Computed values

Formula	Space group	Case	Functional	Remark	Result
monoclinic Au$_8$Zn$_2$Sn	C2/m	(110) face, 7.7 Å thick film	DFT (PBEsol)	doubtful: the cells may differ in a second way, such as a distortion that only some of them made, so their differences needn't come from the stated change	work function 4.58 eV
orthorhombic In$_7$P$_3$As$_3$Sb	Imm2	P-site Se (site 2 of 3), 1 out of 6	hybrid DFT (HSE06)	doubtful: it includes the strain energy of another functional's geometry	substitution energy 0.19 eV
hexagonal YRh$_4$Ga$_6$	P$\bar{6}$m2	-	optB88-vdW	-	density of states within about 0.4 eV of the Fermi level 0.405 states/eV per atom
stannite Cu$_2$HgGeS$_4$	-	Cu-site Si, 1 out of 8	DFT (PBEsol)	doubtful	substitution energy 2.44 eV
rhombohedral Pd$_4$Ga$_3$Ge	R3	-	hybrid DFT (HSE06)	-	density of states within about 0.4 eV of the Fermi level 0.188 states/eV per atom
orthorhombic ordered In$_{0.2}$Al$_{0.8}$As$_{0.2}$Sb$_{0.4}$P$_{0.4}$	Imm2	-	DFT (PBEsol)	-	volume 25.2 Å³/atom
tetragonal CsTl$_2$NbTe$_4$	I$\bar{4}$2m	(001) face, 4.5 Å thick film	hybrid DFT (HSE06)	-	ionization potential 5.79 eV
tetragonal Nb$_8$Ir	I4/mmm	(110) face, 20.5 Å thick film	hybrid DFT (HSE06)	-	density of states within about 0.2 eV of the Fermi level 0.707 states/eV per atom
monoclinic ordered Cd$_{0.2}$Hg$_{0.4}$Zn$_{0.4}$Se	Cm	Zn-site Ga (site 1 of 2), 1 out of 6	DFT (r2SCAN)	-	lattice constant a 7.310 Å; lattice constant b 4.225 Å; lattice constant c 17.61 Å; mean distance from the doped site to its 4 nearest neighbours 2.513 Å; change in volume per atom 1.382 %
Hf$_2$IrSi$_2$	-	(100) thin film, slab thickness of about 8 Å, indexed in the ordered cell, Ir atoms nearest the surface replaced with Ru	hybrid DFT (HSE06)	-	density of states within about 0.2 eV of the Fermi level 0.424 states/eV per atom
orthorhombic ZrMoSi$_4$C$_6$	Pmm2	Zr-site Nb, 1 out of 4	r²SCAN+rVV10	-	substitution energy 0.57 eV
TiRuPtSn	Imm2	-	DFT (PBEsol)	-	bulk modulus 213 GPa